Calculated properties

BaSrPd2As2 [P-3m1]; r²SCAN+rVV10; permittivity at 633 nm (ε1): 1.2; permittivity at 633 nm (ε2): 6.3
AgY [Pm-3m, cubic]; DFT (r2SCAN); permittivity at 633 nm (ε1): -3.6; permittivity at 633 nm (ε2): 6.2
Ba2MgPd3Sb4 [P-4m2, tetragonal]; r²SCAN+rVV10; permittivity at 633 nm (ε1): 1.1; permittivity at 633 nm (ε2): 5.8
Al2Fe2IrMn2Pt [P-4m2, tetragonal]; DFT (r2SCAN); permittivity at 633 nm (ε1): 6.8; permittivity at 633 nm (ε2): 25